Computed values

SnBi (I-4m2), (100) surface, 12.4 Å film by LDA => WF 4.32 eV
In3AlGa2N6 (Cm) by GFN1-xTB (tight binding) => polycrystalline shear wave velocity 2.582 km s⁻¹, θD^el 350.2 K